DFT results

formula & system & functional & remark & result \\
\hline
Si(100)-(2×1) with two H per dimer, one on each dimer atom & reaction MoCp2H2 → MoH(C5H5)2* + H* (opening one of the surface's Si-Si bonds; MoCp2H2 = bis(cyclopentadienyl)dihydridomolybdenum), 1.18 nm² of surface per supercell & r2SCAN+rVV10 & not checked against measurements & ΔE_rxn (separated reactants → adsorbed products) -0.48 eV \\
reaction Mo(EtCp)2* + O* → Mo(cyclo[C(CHCH3)CHCHCHCH])(EtCp)* + OH* on Mo(110) & - & RPBE//rev-vdW-DF2 & this method puts whole depositions too far uphill & energy of reaction with all species adsorbed separately 0.55 eV \\
elementary step *HBr → *Br + *H on the Si-terminated (10-12) surface of NbSi2 & - & rev-vdW-DF2 & not checked against measurements & energy of reaction with all species adsorbed separately -1.76 eV \\
decomposition of surface-bound CHCHCHCHCHCH to surface-bound CHCHCHCHCHC and hydrogen adatom on Rh(111) & - & r2SCAN+rVV10//rev-vdW-DF2 & not checked against measurements; the slab's lower magnetic state isn't used & energy of reaction with all species adsorbed separately -0.30 eV \\
the reaction SiClF3* → SiClF2* + F* on Si-terminated Mo3Si(110) & - & RPBE//rev-vdW-DF2 & not checked against measurements & energy of reaction with all species adsorbed separately -0.43 eV \\
OH-terminated amorphous HfO2 (6.7 OH nm⁻²) & reaction O-H* + Ru(PhEt)(Et-chd) → O-Ru(PhEt)(Et-chd·H)* (Ru(PhEt)(Et-chd) = (1-ethyl-1,4-cyclohexadiene)(ethylbenzene)ruthenium), 1.19 nm² of surface per supercell & HSE06-D3(BJ)//r2SCAN+rVV10 & not checked against measurements; a structure isn't fully relaxed; one patch of a glass that a learned potential made & ΔE_rxn (separated reactants → adsorbed products) -0.92 eV \\
clean (100) surface of TiN & reaction Mo(PhEt)2 → C16H19Mo* + H* (by C-H scission, on the surface's metal atoms; Mo(PhEt)2 = bis(ethylbenzene)molybdenum) at a full inhibitor layer of bis(dimethylamino)dimethylsilane (bound by SiMe2(NMe2)2 → SiC4H12N* + C2H6N*; 1.1 per nm²), less one molecule per cell,, 1.78 nm² of surface per supercell & r2SCAN+rVV10 & not checked against measurements; a structure isn't fully relaxed & ΔE_rxn (separated reactants → adsorbed products) -2.44 eV \\
OH-terminated amorphous TiO2 (4.1 OH nm⁻²) & reaction O-[C3H9Si]* + HfCl4 → O-HfCl3* + [C3H9Si]Cl at a full inhibitor layer of (dimethylamino)trimethylsilane (bound by SiMe3(NMe2) + H* → SiC3H9* + C2H7N; 3.4 per nm²), 1.46 nm² of surface per supercell & HSE06-D3(BJ)//r2SCAN+rVV10 & not checked against measurements; one patch of a glass that a learned potential made & reaction energy from the separated reactants to the separated products -0.74 eV \\
formation of MoO(NH)* and H2O* from MoO(NH)(OH)* and H* on the (001) facet of β-Mo2N terminated by both molybdenum and nitrogen & - & RPBE//rev-vdW-DF2 & this method puts whole depositions too far uphill & energy of reaction with all species adsorbed separately 0.47 eV \\
elementary step SiClI2* → SiI2* + Cl* at the Co/Si-terminated (100) surface of CoSi & - & RPBE//rev-vdW-DF2 & not checked against measurements & energy of reaction with all species adsorbed separately -0.06 eV \\
the reaction CH3C(O)CH2O* + O* → CH2C(O)CH2O* + OH* on Cu(111) & - & optB88-vdW//rev-vdW-DF2 & not checked against measurements & energy of reaction with all species adsorbed separately -0.06 eV \\
SiH2CH3* → SiHCH3* + H* step on the Si-terminated RhSi(011) slab (MnP prototype, axes b < a < c) & - & optB88-vdW//rev-vdW-DF2 & not checked against measurements & energy of reaction with all species adsorbed separately -0.15 eV \\
otherwise H-passivated Si(001)-2×1 surface with Ge as the topmost atomic layer & reaction Cl* + H* → HCl(g) (recombinative desorption) at the two atoms of one dimer (Ge-Cl and Ge-H), slab model with a 2.36 nm² lateral cell & HSE06-D3(BJ)//r2SCAN+rVV10 & not checked against measurements & reaction energy including product desorption 2.18 eV; reaction energy with products still adsorbed 1.83 eV; desorption energy E_des (gaseous product) 0.36 eV \\
dissociation of adsorbed CH2C(CH)N into adsorbed CH2CCH and N on Ni/Si-terminated NiSi(010) (b < a < c setting) & - & optB88-vdW//rev-vdW-DF2 & not checked against measurements & energy of reaction with all species adsorbed separately -0.89 eV \\
the reaction Mo(N(CH3)2)4* + H* → Mo(N(CH3)2)3* + HN(CH3)2* on Si-terminated tetragonal MoSi2(112) & - & rev-vdW-DF2 & this method puts whole depositions too far uphill & energy of reaction with all species adsorbed separately -3.49 eV \\
splitting of molecularly adsorbed N2 into 2 N adatoms on the Si-terminated (112) facet of tetragonal-phase WSi2 & - & optB88-vdW//rev-vdW-DF2 & not checked against measurements & energy of reaction with all species adsorbed separately -1.85 eV \\
amorphous Al2O3 with 7.2 OH per nm² & reaction O-[C6H15Si]* + MoCl5 → O-MoCl4* + [C6H15Si]Cl at a full inhibitor layer of butyl(dimethylamino)dimethylsilane (bound by SiMe2(nBu)(NMe2) + H* → SiC6H15* + C2H7N; 2.7 per nm²), 1.11 nm² cell & rev-vdW-DF2//r2SCAN+rVV10 & not checked against measurements; one patch of a glass that a learned potential made; the separated products may be too high; the slab has a lower form & reaction energy from the separated reactants to the separated products -0.09 eV \\
decomposition of adsorbed SiFCH3 to adsorbed CH3 and adsorbed SiF on the Ru(0001) surface & - & r2SCAN+rVV10//rev-vdW-DF2 & not checked against measurements & energy of reaction with all species adsorbed separately -0.54 eV \\
SiOCH, modeled as methylated amorphous SiO2 with 2.8 Si-CH3 and 1.4 OH per nm² & reaction Mo(PhEt)2 → Mo(PhEt)* + PhEt (Mo(PhEt)2 = bis(ethylbenzene)molybdenum), 1.45 nm² of surface per supercell & ωB97M-V//r2SCAN+rVV10 & not checked against measurements; one patch of a glass that a learned potential made; the slab may have a lower form & ΔE_rxn (separated reactants → adsorbed products) 1.36 eV; reaction energy from the separated reactants to the separated products 2.18 eV; desorption energy E_des of the gas-phase product 0.82 eV \\
reaction CH3O* → CH3* + O* on Si-terminated ZrSi2(021) (axes c < a < b) & - & optB88-vdW//rev-vdW-DF2 & not checked against measurements & energy of reaction with all species adsorbed separately -1.40 eV \\
(0001) surface of LaF3 & ligand transfer F* + Hacac → acac* + HF, which hands acac to a top La atom (originally bonded to 9 F), periodic surface cell, 1.33 nm² in area & RPBE//r2SCAN+rVV10 & not checked against measurements; other bonds change too; the product has a lower form & reaction energy from the separated reactants to the separated products 1.32 eV; desorption energy of the product molecule 0.78 eV \\
the reaction TiCl2* + H* → TiCl* + HCl* on Si-terminated TiSi(210) (axes b < c < a) & - & optB88-vdW//rev-vdW-DF2 & this method puts whole depositions too far uphill & energy of reaction with all species adsorbed separately 2.37 eV \\
clean (110) surface of tungsten & reaction [S]* + MoCl5 → Cl* + [S]MoCl4* at a full inhibitor layer of benzenethiol (bound by PhSH → C6H5* + S* + ½ H2; 2.0 per nm²), 1.48 nm² of surface per supercell & r2SCAN+rVV10 & not checked against measurements & ΔE_rxn (separated reactants → adsorbed products) -2.36 eV; reaction energy from the separated reactants to the separated products 1.27 eV \\
clean iridium (111) surface & reaction Me* + H* → CH4 (ligand's removal by adsorbed hydrogen; following CH4 → Me* + H*), slab model with a 1.02 nm² lateral cell & rev-vdW-DF2//r2SCAN+rVV10 & not checked against measurements & reaction energy including product desorption 0.10 eV; reaction energy with products still adsorbed -0.02 eV; desorption energy E_des (gaseous product) 0.13 eV \\
reaction Rh(acac)2* → Rh(CH3C(O)CC(CH3)O)(acac)* + H* on Al/Rh-terminated RhAl(110) & acac: acetylacetonate & optB88-vdW//rev-vdW-DF2 & this method puts whole depositions too far uphill & energy of reaction with all species adsorbed separately -0.42 eV \\
hydroxylated m-ZrO2(-111) with 4.5 bridging OH/nm² & reaction O-H* + SiMe2(NMe2)2 → O-SiMe2(NMe2)* + HNMe2 (SiMe2(NMe2)2 = bis(dimethylamino)dimethylsilane), 1.33 nm² of surface per supercell & rev-vdW-DF2//r2SCAN+rVV10 & not checked against measurements & ΔE_rxn (separated reactants → adsorbed products) -1.73 eV; reaction energy from the separated reactants to the separated products -1.38 eV; desorption energy E_des of the gas-phase product 0.35 eV \\
surface decomposition of TiCl3* to TiCl2* + Cl* on the Al termination of Al3Ti(110) & - & optB88-vdW//rev-vdW-DF2 & this method puts whole depositions too far uphill & energy of reaction with all species adsorbed separately 0.28 eV \\
surface reaction CH2CO(ads) + O(ads) → CHCO(ads) + OH(ads) on Ni(111) & - & r2SCAN+rVV10//rev-vdW-DF2 & not checked against measurements & energy of reaction with all species adsorbed separately -0.36 eV \\
reaction Al(CH3CH(CH2)CH3)(CH2CHCH2)* → Al(CH2CHCH2)* + CH3CH(CH2)CH3* on Al/Co-terminated CoAl(110) & - & RPBE//rev-vdW-DF2 & this method puts whole depositions too far uphill & energy of reaction with all species adsorbed separately 0.55 eV \\
reaction Al(dmap)Cl2* → AlCl2* + dmap* on Al-terminated θ-CuAl2(001) & dmap: 1-dimethylamino-2-propoxide & optB88-vdW//rev-vdW-DF2 & this method puts whole depositions too far uphill & energy of reaction with all species adsorbed separately 0.26 eV \\
reaction SiH3SiH2SiH2* → SiH2SiH2* + SiH3* on Si/Ti-terminated C54-TiSi2(131) (axes a < b < c) & - & rev-vdW-DF2 & not checked against measurements; a bond is so stretched that an adsorbate may be little more than its pieces & energy of reaction with all species adsorbed separately -0.60 eV \\
the reaction Ru(cyclo[CCHCHCHCH])(Cp)* → Ru(Cp)* + cyclo[CCHCHCHCH]* on Al-terminated RuAl(100) & - & r2SCAN+rVV10//rev-vdW-DF2 & this method puts whole depositions too far uphill & energy of reaction with all species adsorbed separately 0.15 eV \\